First-principles data

r²SCAN with semicore states run on a-InGaZnO4, In atom (bonded to 6 O at 2.09 to 2.38 Å), defect-free, quenched sample 2 (remark: such values missed their lab check, which had only other elements; a learned potential made the glass) finished: QCC C_Q for In-115 = 223 MHz